Simulation summary

r²SCAN+SOC gives Rb2KAt3 (space group P-3m1) an average electron effective mass of 0.27 mₑ.